compound & symmetry & case & functional & remark & isotropic ¹⁷O hyperfine coupling a [MHz] & axial ¹⁷O hyperfine coupling b (A∥ = a + 2b) [MHz] & quadrupole coupling eQVzz/h of ¹⁷O [MHz] & net spin on the atom (in its Voronoi cell) [electrons] \\
\hline
theta-alumina & - & (Hf$_{\mathrm{Al}}$ + Mg$_{\mathrm{Al}}$) complex, charge +1, spin 1/2, on the Al site with 6 O at a mean 1.93 Å and the Al site with 6 O at a mean 1.93 Å, about C1 symmetry, nucleus: O with 2 Al at 1.83 to 1.96 Å and 1 Mg at 2.08 Å, with the most spin & PBEsol on HSE06 geometries & HSE06, which gave the structure, may spread the hole too far & -18.7 & -64.2 & -5.99 & 0.433 \\
monoclinic ZrO2 & P21/c & Si on Zr's site next to Ta on Zr's site, charge 0, spin 1/2, about C1 symmetry, nucleus: O with 3 Zr at 2.08 to 2.14 Å, 2.79 Å from the atom with the most spin & DD-PBE0 on HSE06 geometries & this charge is never the stable one & -45.8 & -4.64 & 0.84 & 0.052 \\
o-hafnium oxide & No. 29 & Y$_{\mathrm{Hf}}$, charge 0, spin 1/2, about C1 symmetry, nucleus: O with 3 Hf at 2.05 to 2.15 Å, 2.71 Å from the atom with the most spin & PBEsol on HSE06 geometries & a lower, rearranged state exists; the defect's images may have set the spin's place; the electron may be partly the host's own & -4.08 & -10.4 & 0.85 & 0.066 \\
magnesium oxide & No. 225 & vanadium-on-magnesium substitution, charge +2, spin 1/2, about D4h symmetry, nucleus: O with 1 V at 1.90 Å and 5 Mg at 2.16 to 2.37 Å, 1.9 Å from the atom with the most spin, mean of 2 alike & DD-PBE0 on HSE06 geometries & - & 3.24 & -0.02 & -1.35 & -0.023 \\